Simulation summary

- AlMe2Cl adsorbed on α-quartz SiO2(0001) with 9.7 geminal silanols per nm², undissociated, 0.70 molecules/nm²: ωB97M-V//r2SCAN+rVV10 (remark: the same calculation in r2SCAN+rVV10 missed its lab check; counts from the monomer, though the vapour can be largely dimers) adsorption energy (negative if bound) -1.27 eV